First-principles data

An O atom (bonded to 1 In, 1 Ga and 1 Zn; to 2 In, 1 Ga and 1 Zn without the defect; 3.77 Å from the defect) at interstitial H (charge -1; as a hydroxyl; nearest metals In at 2.4 Å, In at 2.7 Å, In at 2.7 Å, In at 3.0 Å and Ga at 3.2 Å) in amorphous In-Ga-Zn oxide (In:Ga:Zn = 3:1:1) was studied in LAK on r2SCAN geometries (remark: such values missed their lab check; a learned potential made the glass; the structure isn't a minimum in HSE06; it may ionize in a larger cell; metals trap two of the electrons, and in HSE06 such forms are almost never as stable as charge +1; the sign means little, as η is near 1), where its quadrupole coupling C_Q of ¹⁷O equals -4.01 MHz.
An O atom (bonded to 2 In and 1 Ga; 2.64 Å from the defect) at interstitial H (charge -1; as H on metal; nearest metals Ga at 1.6 Å, In at 2.9 Å, In at 3.1 Å, Zn at 3.2 Å and In at 3.3 Å) in amorphous In-Ga-Zn-O (In:Ga:Zn = 10:1:1) was studied in DFT (r2SCAN) (remark: such values missed their lab check; a learned potential made the glass; the structure isn't a minimum in HSE06; usually not the lowest form at this charge), where its quadrupole coupling C_Q of ¹⁷O equals 3.15 MHz and its field-gradient asymmetry η equals 0.84.
Within HSE06 on r2SCAN geometries, an O atom (bonded to 4 In; 3.11 Å from the defect) at an O vacancy holding one H (charge -1; as H on metal; the missing O was bonded to 3 In; nearest metals In at 1.8 Å, In at 2.1 Å, In at 2.4 Å, In at 3.4 Å and In at 3.6 Å) in a-In-Zn-O (cation ratio In:Zn = 5:1) (remark: such values missed their lab check; a learned potential made the glass; it may ionize in a larger cell; metals trap two of the electrons, and in HSE06 such forms are almost never as stable as charge +1) is found to have a quadrupole coupling C_Q of ¹⁷O of -1.92 MHz.
An O atom (bonded to 3 In and 1 Zn at 2.01 to 2.20 Å) in amorphous In-Ga-Zn-O (In:Ga:Zn = 4:1:1) (defect-free, quenched sample 5) was studied in LAK on r2SCAN geometries (remark: such values missed their lab check; a learned potential made the glass; the sign means little, as η is near 1), where its quadrupole coupling C_Q of ¹⁷O equals -1.74 MHz.
Within DFT (r2SCAN), an O atom (of a hydroxyl; neighbours Ga at 1.83 Å (which has 4 O), Zn at 2.11 Å (5 O), In at 2.47 Å (4 O); H at 1.015 Å; 1.02 Å from the defect) at interstitial H (charge -1; as a hydroxyl; nearest metals Ga at 2.3 Å, Zn at 2.6 Å, Ga at 2.6 Å, In at 2.8 Å and In at 2.8 Å) in amorphous In-Ga-Zn-O (In:Ga:Zn = 2:1:3) (remark: such values missed their lab check; a learned potential made the glass; metals trap two of the electrons, and in HSE06 such forms are almost never as stable as charge +1; includes a lasting rearrangement of the glass) is found to have a quadrupole coupling C_Q of ¹⁷O of 4.24 MHz and a field-gradient asymmetry η of 0.70.
An O atom (neighbours Ga at 1.89 Å (which has 4 O), Ga at 1.92 Å (4 O), Zn at 2.10 Å (4 O); 1.84 Å from the defect) at an O vacancy holding one H (charge +1; as H on metal; the missing O was bonded to 2 Ga and 1 Zn; nearest metals Ga at 1.7 Å, Zn at 2.2 Å, Ga at 2.2 Å, Zn at 2.8 Å and Ga at 3.2 Å) in amorphous In-Ga-Zn-O (In:Ga:Zn = 2:3:1) was studied in HSE06 on r2SCAN geometries (remark: such values missed their lab check; a learned potential made the glass; includes a lasting rearrangement of the glass), where its quadrupole coupling C_Q of ¹⁷O equals 3.97 MHz and its field-gradient asymmetry η equals 0.34.
Within HSE06 on r2SCAN geometries, an O atom (of a hydroxyl; neighbours Ga at 1.86 Å (which has 4 O), Zn at 2.05 Å (4 O); H at 0.983 Å; 0.98 Å from the defect) at interstitial H (charge -1; as a hydroxyl; nearest metals Ga at 2.4 Å, Zn at 2.4 Å, Zn at 2.8 Å, Zn at 3.0 Å and Zn at 3.1 Å) in a-Ga-Zn-O (cation ratio Ga:Zn = 1:5) (remark: such values missed their lab check; a learned potential made the glass; metals trap two of the electrons, and in HSE06 such forms are almost never as stable as charge +1; includes a lasting rearrangement of the glass) is found to have a quadrupole coupling C_Q of ¹⁷O of -5.84 MHz and a field-gradient asymmetry η of 0.49.
Within HSE06 on r2SCAN geometries, an O atom (bonded to 2 In and 1 Ga; 3.75 Å from the defect) at interstitial H (charge -1; as H on metal; nearest metals Ga at 1.6 Å, Ga at 2.9 Å, In at 2.9 Å, In at 3.0 Å and Ga at 3.2 Å) in a-In-Ga-O (cation ratio In:Ga = 3:1) (remark: such values missed their lab check; a learned potential made the glass; usually not the lowest form at this charge) is found to have a quadrupole coupling C_Q of ¹⁷O of 5.80 MHz.
An O atom (bonded to 1 Ga and 3 Zn at 1.89 to 2.02 Å) in a-Ga-Zn-O (cation ratio Ga:Zn = 1:1) (defect-free, quenched sample 8) was studied in r2SCAN with semicore states (remark: such values missed their lab check; a learned potential made the glass), where its quadrupole coupling C_Q of ¹⁷O equals -2.63 MHz.
An O atom (bonded to 1 In and 2 Ga; 2.96 Å from the defect) at interstitial H (charge -1; as a hydroxyl; nearest metals Ga at 2.3 Å, Ga at 2.8 Å, Ga at 2.8 Å, Ga at 2.8 Å and Ga at 3.2 Å) in a-In-Ga-O (cation ratio In:Ga = 1:5) was studied in DFT (r2SCAN) (remark: such values missed their lab check; a learned potential made the glass; the structure isn't a minimum in HSE06; metals trap two of the electrons, and in HSE06 such forms are almost never as stable as charge +1), where its quadrupole coupling C_Q of ¹⁷O equals 5.29 MHz and its field-gradient asymmetry η equals 0.59.
An O atom (bonded to 2 Ga and 1 Zn; 2.89 Å from the defect) at interstitial H (charge +1; as a hydroxyl; nearest metals Ga at 2.5 Å, Zn at 2.6 Å, Ga at 3.2 Å, Zn at 3.3 Å and Ga at 3.3 Å) in a-Ga-Zn-O (cation ratio Ga:Zn = 2:1) was studied in DFT (r2SCAN) (remark: such values missed their lab check; a learned potential made the glass; includes a lasting rearrangement of the glass; the sign means little, as η is near 1), where its quadrupole coupling C_Q of ¹⁷O equals 4.85 MHz and its field-gradient asymmetry η equals 0.96.
Within r2SCAN with semicore states, an O atom (bonded to 2 In and 2 Zn at 2.05 to 2.16 Å) in amorphous In-Ga-Zn-O (In:Ga:Zn = 2:1:2) (defect-free, quenched sample 7) (remark: such values missed their lab check; a learned potential made the glass; the sign means little, as η is near 1) is found to have a quadrupole coupling C_Q of ¹⁷O of -2.37 MHz.
An O atom (bonded to 2 In and 1 Zn; 2.89 Å from the defect) at an O vacancy holding one H (charge +1; as H on metal; the missing O was bonded to 4 In; nearest metals In at 1.9 Å, In at 2.4 Å, In at 2.4 Å, In at 2.8 Å and Zn at 3.5 Å) in a-In-Zn-O (cation ratio In:Zn = 2:1) was studied in HSE06 on r2SCAN geometries (remark: such values missed their lab check; a learned potential made the glass), where its quadrupole coupling C_Q of ¹⁷O equals 5.59 MHz.
Within LAK on r2SCAN geometries, an O atom (bonded to 3 Ga at 1.84 to 1.93 Å) in a-In-Ga-O (cation ratio In:Ga = 1:2) (defect-free, quenched sample 7) (remark: such values missed their lab check; a learned potential made the glass) is found to have a quadrupole coupling C_Q of ¹⁷O of 6.29 MHz.
Within LAK on r2SCAN geometries, an O atom (bonded to 1 In and 3 Zn at 1.95 to 2.17 Å) in a-In-Zn-O (cation ratio In:Zn = 1:1) (defect-free, quenched sample 6) (remark: such values missed their lab check; a learned potential made the glass) is found to have a quadrupole coupling C_Q of ¹⁷O of 2.64 MHz.
Within DFT (r2SCAN), an O atom (bonded to 1 In and 2 Ga; 3.62 Å from the defect) at an O vacancy with one H 3.3 Å away (charge -1; as H on metal; the missing O was bonded to 1 In and 2 Ga; the metals nearest to the vacant site are In at 1.5 Å, Ga at 1.7 Å, Ga at 2.7 Å, Ga at 3.5 Å and In at 3.7 Å) in a-In-Ga-O (cation ratio In:Ga = 1:1) (remark: such values missed their lab check; a learned potential made the glass; metals trap two of the electrons, and in HSE06 such forms are almost never as stable as charge +1) is found to have a quadrupole coupling C_Q of ¹⁷O of 5.54 MHz and a field-gradient asymmetry η of 0.08.
Within DFT (r2SCAN), an O atom (bonded to 3 Ga; 3.69 Å from the defect) at an O vacancy holding one H (charge +1; as H on metal; the missing O was bonded to 3 Ga; nearest metals Ga at 1.8 Å, Ga at 2.1 Å, Ga at 2.4 Å, Ga at 3.2 Å and Ga at 3.5 Å) in amorphous form of Ga2O3 (remark: such values missed their lab check; a learned potential made the glass) is found to have a quadrupole coupling C_Q of ¹⁷O of 5.47 MHz and a field-gradient asymmetry η of 0.31.
An O atom (bonded to 1 Ga and 2 Zn at 1.85 to 2.03 Å) in amorphous In-Ga-Zn-O (In:Ga:Zn = 1:3:6) (defect-free, quenched sample 8) was studied in LAK on r2SCAN geometries (remark: such values missed their lab check; a learned potential made the glass), where its quadrupole coupling C_Q of ¹⁷O equals 5.31 MHz.
An O atom (bonded to 1 Ga and 2 Zn at 1.80 to 1.92 Å) in amorphous Ga-Zn oxide (Ga:Zn = 1:2) (defect-free, quenched sample 5) was studied in r2SCAN with semicore states (remark: such values missed their lab check; a learned potential made the glass), where its quadrupole coupling C_Q of ¹⁷O equals 4.45 MHz.
An O atom (bonded to 2 In and 2 Zn; 3.92 Å from the defect) at interstitial H (charge -1; as H on metal; nearest metals Zn at 1.7 Å, In at 1.9 Å, Zn at 2.2 Å, Zn at 3.3 Å and In at 3.5 Å) in amorphous In-Ga-Zn-O (In:Ga:Zn = 5:1:6) was studied in LAK on r2SCAN geometries (remark: such values missed their lab check; a learned potential made the glass; usually not the lowest form at this charge), where its quadrupole coupling C_Q of ¹⁷O equals -2.97 MHz.
An O atom (bonded to 1 In and 3 Zn; 3.44 Å from the defect) at an O vacancy (charge 0; the missing O was bonded to 1 In and 3 Zn; nearest metals Zn at 1.8 Å, Zn at 1.9 Å, In at 2.2 Å, Zn at 2.8 Å and Zn at 3.4 Å) in amorphous In-Zn oxide (In:Zn = 1:3) was studied in HSE06 on r2SCAN geometries (remark: such values missed their lab check; a learned potential made the glass), where its quadrupole coupling C_Q of ¹⁷O equals 0.86 MHz.
An O atom (bonded to 2 In and 1 Ga; 3.21 Å from the defect) at an O vacancy with one H 4.2 Å away (charge -1; as H on metal; the missing O was bonded to 2 In and 1 Zn; the metals nearest to the vacant site are In at 1.6 Å, In at 1.8 Å, Zn at 2.2 Å, Zn at 2.6 Å and In at 3.4 Å) in low-density a-InGaZnO4 (ρ = 5.24 g/cm³) was studied in HSE06 on r2SCAN geometries (remark: such values missed their lab check; a learned potential made the glass; metals trap two of the electrons, and in HSE06 such forms are almost never as stable as charge +1), where its quadrupole coupling C_Q of ¹⁷O equals 4.07 MHz.
Within DFT (r2SCAN), an O atom (bonded to 3 Ga; 3.09 Å from the defect) at an O vacancy holding one H (charge +1; as H on metal; the missing O was bonded to 3 Ga; nearest metals Ga at 1.7 Å, Ga at 1.8 Å, Ga at 2.6 Å, Ga at 3.3 Å and Ga at 3.4 Å) in a-Ga-Zn-O (cation ratio Ga:Zn = 5:1) (remark: such values missed their lab check; a learned potential made the glass; includes a lasting rearrangement of the glass) is found to have a quadrupole coupling C_Q of ¹⁷O of 5.82 MHz and a field-gradient asymmetry η of 0.47.
An O atom (bonded to 2 In and 1 Ga; 2.69 Å from the defect) at an O vacancy holding one H (charge +1; as H on metal; the missing O was bonded to 2 In and 2 Zn; nearest metals Zn at 1.7 Å, In at 2.2 Å, In at 2.5 Å, Zn at 2.7 Å and Ga at 3.2 Å) in amorphous In-Ga-Zn-O (In:Ga:Zn = 1:1:2) was studied in DFT (r2SCAN) (remark: such values missed their lab check; a learned potential made the glass), where its quadrupole coupling C_Q of ¹⁷O equals 4.84 MHz and its field-gradient asymmetry η equals 0.39.
An O atom (bonded to 4 In; 2.38 Å from the defect) at an O vacancy holding one H (charge -1; as H on metal; the missing O was bonded to 3 In and 1 Zn; nearest metals In at 2.0 Å, In at 2.0 Å, Zn at 2.3 Å, In at 2.7 Å and Zn at 3.2 Å) in amorphous In-Ga-Zn-O (In:Ga:Zn = 4:2:3) was studied in LAK on r2SCAN geometries (remark: such values missed their lab check; a learned potential made the glass; it may ionize in a larger cell; metals trap two of the electrons, and in HSE06 such forms are almost never as stable as charge +1), where its quadrupole coupling C_Q of ¹⁷O equals -4.24 MHz.
An O atom (bonded to 2 In and 2 Zn; 1.56 Å from the defect) at an O vacancy (charge +2; the missing O was bonded to 2 In and 2 Zn; nearest metals Zn at 2.1 Å, Zn at 2.3 Å, In at 2.4 Å, In at 2.4 Å and Zn at 2.8 Å) in a-In-Zn-O (cation ratio In:Zn = 1:2) was studied in DFT (r2SCAN) (remark: such values missed their lab check; a learned potential made the glass; includes a lasting rearrangement of the glass), where its quadrupole coupling C_Q of ¹⁷O equals 1.59 MHz and its field-gradient asymmetry η equals 0.49.
An O atom (bonded to 1 In and 3 Ga; 3.71 Å from the defect) at interstitial H (charge +1; as a hydroxyl; nearest metals Ga at 2.3 Å, Zn at 2.3 Å, Ga at 2.4 Å, Ga at 2.5 Å and In at 2.8 Å) in amorphous In-Ga-Zn-O (In:Ga:Zn = 1:4:1) was studied in DFT (r2SCAN) (remark: such values missed their lab check; a learned potential made the glass), where its quadrupole coupling C_Q of ¹⁷O equals 1.58 MHz and its field-gradient asymmetry η equals 0.73.
An O atom (bonded to 1 In, 1 Ga and 1 Zn at 1.83 to 2.15 Å) in amorphous In-Ga-Zn-O (In:Ga:Zn = 3:2:1) (defect-free, quenched sample 3) was studied in LAK on r2SCAN geometries (remark: such values missed their lab check; a learned potential made the glass), where its quadrupole coupling C_Q of ¹⁷O equals 4.49 MHz.
Within DFT (r2SCAN), an O atom (bonded to 1 In and 2 Ga; 3.24 Å from the defect) at an O vacancy (charge 0; the missing O was bonded to 1 In and 2 Ga; nearest metals In at 1.8 Å, Ga at 1.8 Å, Ga at 2.7 Å, Ga at 3.0 Å and In at 3.6 Å) in a-In-Ga-O (cation ratio In:Ga = 2:1) (remark: such values missed their lab check; a learned potential made the glass; the structure isn't a minimum in HSE06; it may ionize in a larger cell) is found to have a quadrupole coupling C_Q of ¹⁷O of 5.54 MHz and a field-gradient asymmetry η of 0.65.
Within DFT (r2SCAN), an O atom (bonded to 1 Ga and 3 Zn; 2.95 Å from the defect) at an O vacancy holding one H (charge -1; as H on metal; the missing O was bonded to 2 Ga and 1 Zn; nearest metals Ga at 1.5 Å, Ga at 1.6 Å, Zn at 2.0 Å, Ga at 3.5 Å and Zn at 3.5 Å) in amorphous In-Ga-Zn-O (In:Ga:Zn = 1:3:2) (remark: such values missed their lab check; a learned potential made the glass; metals trap two of the electrons, and in HSE06 such forms are almost never as stable as charge +1; the sign means little, as η is near 1) is found to have a quadrupole coupling C_Q of ¹⁷O of 3.40 MHz and a field-gradient asymmetry η of 0.90.